## ligand-exchange intermediate for AlH(CH3)2(g) + AlI3(g) → Al(CH3)2I(g) + AlHI2(g), singlet, both breaking and forming bonds present
ωB97X-D3(BJ) results
entropy at 298 K and 1 bar relative to the separated reactants: -171.3 J/(mol K)
Al-Al distance (additional bond between the two reactants): 2.84 Å
Al-Al Mayer bond order (additional bond between the two reactants): 0.20
total Hirshfeld charge on the first reactant's atoms: 0.01 e

## anatase polymorph of TiO2 with 1 O-site vacancy and substitution of 2 Ti by Er per 8 formula units, lowest-energy configuration in the search, zero-stress geometry, symmetry P1, a ≤ b along the parent anatase axes, single-domain crystal at constant strain, 0 K
DFT-LDA results
remark: the same calculation in r2SCAN+rVV10 missed its lab check; the anatase cell is probably only metastable; the anatase cell is partly reconstructed
mean static permittivity: 19.2
static permittivity along a: 15.9
static permittivity along b: 21.9
static permittivity along c: 19.8

## wurtzite GaN in #186, As substituting for Ga, charge +1, spin 1/2, about C3v symmetry, nucleus: N with 1 As at 1.91 Å and 3 Ga at 1.99 to 2.01 Å, 3.36 Å from the atom with the most spin, mean of 3 alike
HSE results
remark: this charge is never the stable one
principal ¹⁴N hyperfine value (smallest in size): 42.5 MHz
principal ¹⁴N hyperfine value (middle in size): 42.5 MHz
principal ¹⁴N hyperfine value (largest in size): 58.7 MHz
core-polarization part of the isotropic ¹⁴N hyperfine coupling: -4.49 MHz

## amorphous In-Zn oxide (In:Zn = 1:3), O atom (bonded to 2 In and 1 Zn; to 2 In and 2 Zn without the defect; 2.58 Å from the defect) at an O vacancy holding two H (charge 0; as two H on metals; the missing O was bonded to 2 In and 2 Zn; nearest metals Zn at 1.9 Å, Zn at 2.3 Å, In at 2.4 Å, In at 2.6 Å and Zn at 2.7 Å)
HSE06 on r²SCAN geometries results
remark: such values missed their lab check; a learned potential made the glass; includes a lasting rearrangement of the glass
quadrupole coupling C_Q of ¹⁷O: 5.08 MHz

## RuSi in #221, Si lattice sites left vacant at random, mean over directions with stationary atoms, defect-to-lattice-site ratio 2.8:100, or 6% of the silicon positions
PBEsol + Kubo-Greenwood results
remark: not checked against measurements; the extrapolation to zero broadening is over 20% unsure; may be somewhat high, as the method gives the perfect crystal a resistivity too
residual resistivity: 10.7 μΩ cm
residual resistivity per defect concentration: 3.8 μΩ cm per % of sites

## bare TiN(100), Cl atom (bonded to Si, and to Ti of the surface; Cl-Si 2.47 Å, Cl-surface Ti 2.43 Å; one of 3 alike) of intact adsorbed Si2Cl6, coverage 0.86 per nm²
r²SCAN ΔSCF on r²SCAN+rVV10 geometries results
remark: not checked against measurements; partly dissociated, with a bond stretched by over 18%
core-level Cl 2p3/2 binding-energy shift (relative to Cl bonded to Si in gaseous Si2Cl6, after adding the adsorbate-free surface's work function): -5.27 eV
initial-state part of the Cl 2p3/2 shift (relative to Cl bonded to Si in gaseous Si2Cl6, after adding the adsorbate-free surface's work function): -2.65 eV
final-state (screening) part of the Cl 2p3/2 shift (relative to Cl bonded to Si in gaseous Si2Cl6, after adding the adsorbate-free surface's work function): -2.62 eV

## the Al vacancy on fcc Al(311), in a larger cell of 132 sites, ideal cut
RPBE results
remark: the same calculation in r2SCAN missed its lab check on pure metals' adatoms
migration barrier (along [0-11]): 0.46 eV
migration barrier (across [0-11]): 0.70 eV

## Ni2MgLa2 in #127, r²SCAN geometry
r²SCAN + Boltzmann transport with a constant mean free path results
remark: not checked against measurements
transverse orbital magnetoresistance Δρ/ρ (averaged over three axes, with field times mean free path at 100 T nm): 2.2 %
transverse orbital magnetoresistance Δρ/ρ (averaged over three axes, with field times mean free path at 1000 T nm): 46 %
longitudinal orbital magnetoresistance Δρ/ρ (averaged over three axes, with field times mean free path at 100 T nm): 1.3 %
longitudinal orbital magnetoresistance Δρ/ρ (averaged over three axes, with field times mean free path at 1000 T nm): 25 %

## the gas-phase ion-pair formation e⁻ + CF2Br → CFBr⁺ + F⁻ + e⁻
r²SCAN-D4//ωB97X-D3(BJ) results
remark: not checked against measurements
thermochemical threshold energy at 0 K: 10.57 eV

## low-density amorphous structure of InGaZnO4 at 4.75 grams per cubic centimetre, In atom (with a share of the trapped electrons; neighbours O at 2.12 and 2.19 Å; nearest metal In at 3.39 Å; 3.6 Å from the defect) at interstitial H (charge -1; as a hydroxyl; nearest metals Zn at 2.5 Å, In at 2.7 Å, In at 2.7 Å, Ga at 2.9 Å and Ga at 3.6 Å)
HSE06 ΔSCF on r²SCAN geometries results
remark: not checked against measurements; a learned potential made the glass; it may ionize in a larger cell; metals trap two of the electrons, and in HSE06 such forms are almost never as stable as charge +1; without the cell's charged background, about 0.2 eV higher per unit of positive charge
core-level In 3d binding-energy shift (relative to its element's mean in the defect-free film): -0.91 eV

## amorphous SiO2 with 4.1 OH/nm², band of the rock of CH3 bonded to Si (mixed with the antisymmetric Si-C stretch of CH3 bonded to Si; the 3rd highest in wavenumber of 3 such; one mode per cell) at the reacting site before the step O-H* + O-SiMe2(NMe2)* → (O)2SiMe2* + HNMe2 (earlier: SiMe2(NMe2)2 binds at O-H and loses NMe2 as HNMe2), 1.5 nm² per periodic cell
GGA-PBEsol results
remark: such values missed their lab check in r2SCAN+rVV10; one small patch, and a learned potential made the glass
harmonic wavenumber: 665 cm-1

## gaseous NEtMe, name: ethylmethylaminyl radical
ωB97M-V without VV10//ωB97X-D3(BJ) results
dipole moment: 1.68 D

## zircon-type ZrSiO4, Zn substituting for Zr
r²SCAN results
unpaired electrons (charge 0): 0.0
unpaired electrons (charge -1): 1
unpaired electrons (charge -2): 0.0

## the reaction RuO3(OH)* → RuO3* + OH* on Ru(10-15)
harmonic transition-state theory on rev-vdW-DF2 results
remark: this method missed its lab check on barriers
log10 of the forward rate constant in s⁻¹ (200 °C): 10.5
log10 of the forward rate constant in s⁻¹ (300 °C): 11.0
log10 of the forward rate constant in s⁻¹ (400 °C): 11.3
log10 of the backward rate constant in s⁻¹ (300 °C, per site at unit coverages): 4.6

## the gas-phase ion-pair formation e⁻ + SiH3I → SiH2I⁺ + H⁻ + e⁻
PBE0-D3(BJ)//ωB97X-D3(BJ) results
remark: not checked against measurements
thermochemical threshold energy at 0 K: 10.75 eV

## rutile TiO2 supercell (16 formula units) containing 1 oxygen vacancy and 2 Nd substituting for Ti, space group P1, lowest-energy configuration sampled, fully relaxed at zero pressure, a ≤ b in the parent rutile frame
GGA-PBEsol results
remark: not checked against measurements; the rutile cell is partly reconstructed; the rutile cell can't hold a distortion that may lower it; undoped rutile TiO2 comes out much too soft; includes local shifts around the defects
mean polar displacement of Ti along a: 0.057 Å
mean polar displacement of Ti along b: 0.052 Å
mean polar displacement of Ti along c: 0.030 Å

## chlorine-covered germanium (001) 2×1 surface, reaction SiH3(g) + Cl* → SiH3Cl(g) (abstraction by a radical) at a surface Ge atom, in-plane supercell area 2.56 nm²
r²SCAN+rVV10 results
remark: not checked against measurements
reaction energy (from the separated reactants to the separated products): -1.04 eV
reaction energy (from the separated reactants to the adsorbed products, before desorption): -1.32 eV
desorption energy of the gaseous product: 0.28 eV

## reaction TaCpN* → TaN* + (Cp)* on N-terminated ε-TaN(10-11)
RPBE//rev-vdW-DF2 results
remark: this method puts whole depositions too far uphill
reaction energy (each species adsorbed separately): 1.16 eV

## one W atom on free-standing monolayer 1H-MoSe2 with one Se vacancy in the upper face
HSE06+rVV10 on r²SCAN+rVV10 geometries results
remark: the same calculation in r2SCAN+rVV10 missed its lab check
energy relative to the free atom (at the transition state for passing through): -1.37 eV
energy relative to an adatom on the pristine sheet (at the transition state for passing through): 0.19 eV

## ZnTe in #216, glide on (111) with slip vector 1/2[1-10], shuffle set, free-hole concentration of 2×10²⁰ cm⁻³
r²SCAN results
remark: not checked against measurements
unstable stacking fault energy (relaxed only along the normal): 763 mJ/m²
fraction of the slip at the energy's maximum (relaxed only along the normal): 0.5
greatest restoring stress (relaxed only along the normal): 6.02 GPa

## surface step NbCl5* + SiCl3* → NbCl4* + SiCl4* on the silicon-terminated (10-12) face of NbSi2
harmonic transition-state theory on RPBE//rev-vdW-DF2 results
remark: the surface itself rearranges; a much lower path may exist; further bonds break past the saddle
log10 of the forward rate constant in s⁻¹ (200 °C, per site at unit coverages): -3.3
log10 of the forward rate constant in s⁻¹ (300 °C, per site at unit coverages): -0.5
log10 of the forward rate constant in s⁻¹ (400 °C, per site at unit coverages): 1.5
log10 of the backward rate constant in s⁻¹ (300 °C, per site at unit coverages): -2.1

## monoclinic HfO2 in #14, Ag in an interstitial position, in the most stable geometry along its diffusion pathway
HSE results
remark: a rival form or path lies close; not checked against measurements
lowest principal value of the elastic dipole (positive if it expands the crystal) (charge +1, Fermi level at the valence band top): 8.6 eV
middle principal value of the elastic dipole (positive if it expands the crystal) (charge +1, Fermi level at the valence band top): 15.8 eV
highest principal value of the elastic dipole (positive if it expands the crystal) (charge +1, Fermi level at the valence band top): 19.2 eV

## clean GaP(110), reaction GaCH3(g) → GaCH3* (adsorption of a growth species), 1.25 nm² cell
rev-vdW-DF2//r²SCAN+rVV10 results
remark: not checked against measurements
adsorption energy (negative if bound): -1.82 eV

## the reaction HCN* → CN* + H* on Si-terminated C54-TiSi2(111)
RPBE//rev-vdW-DF2 results
activation barrier from the adsorbed reactant: 1.40 eV
energy of the transition state relative to the gas-phase reactant: 0.65 eV